Formula; Symmetry; System; Functional; Remark; Formation enthalpy [eV]
ilmenite CoMnO₃; -; neutral Mn interstitial (Mnᵢ), 40-atom cell, from the pure elements; r2SCAN; -; 1.16
cubic NiGaSn; F-43m; neutral Sn interstitial (Snᵢ), 24-atom cell, from the pure elements; r2SCAN+rVV10; -; 3.17
tetragonal YGa₆; P4/nbm; neutral Ga vacancy (VGa) (3-fold site), 28-atom cell, Ga-rich; HSE06; doubtful: it includes the strain energy of another functional's geometry; 1.18
Ti7VC2N6; P1; neutral Ti vacancy (site 6 of 7), 32-atom cell, from the pure elements; PBEsol; -; 5.58
Ba2Ta5O9; P4/mmm; neutral Ta vacancy (6-fold site), 32-atom cell, from the pure elements; r2SCAN; -; 4.79
tetragonal Ca₂Pt₄AgGa₃; P-4m2; neutral Pt vacancy (VPt) (site 3 of 3), 40-atom cell, from the pure elements; r2SCAN; -; 1.20
rhombohedral WTi₂VC₄; R-3m; neutral vanadium-on-W antisite defect, 32-atom cell, from the pure elements; PET-MAD-S 1.6 (machine-learned potential); -; -1.40
monoclinic Si₄CGe₃; C2; neutral C interstitial (Cᵢ), 64-atom cell, from the pure elements; r2SCAN; -; 2.85
orthorhombic LiLaGe₂; Pnma; neutral Li vacancy (VLi), 32-atom cell, from the pure elements; HSE06; doubtful: it includes the strain energy of another functional's geometry; 1.22
monoclinic ordered MoP₀.₇₅As₁.₂₅; Cm; neutral As vacancy (VAs) (site 5 of 5), 36-atom cell, from the pure elements; r2SCAN; -; 1.84
trigonal Mg₃Cd₃S₂Se₄; P3m1; neutral Se interstitial (Seᵢ), 36-atom cell, from the pure elements; LAK; doubtful: it includes the strain energy of another functional's geometry; 1.96
monoclinic PdNi₃GeSi₃; Pm; neutral Pd vacancy (VPd), 32-atom cell, from the pure elements; GAM; doubtful: it includes the strain energy of another functional's geometry; 2.66
monoclinic Mg₂Zn₃S₄Se; Cm; neutral Zn vacancy (VZn) (next to 4 S), 30-atom cell, from the pure elements; MACE-MPA-0 (machine-learned potential); -; 3.60
monoclinic In₃N₂P; Cc; neutral P interstitial (Pᵢ), 36-atom cell, from the pure elements; r2SCAN+D3(BJ); -; 2.90
trigonal MnTi₃C₂As₂; P3m1; neutral Mn-on-As antisite defect (MnAs) (next to 6 Ti), 32-atom cell, from the pure elements; r2SCAN; -; 2.93
Ga7P2Sb5; Cm; neutral Sb-on-P antisite (site 1 of 2), 42-atom cell, from the pure elements; PBEsol; -; 0.11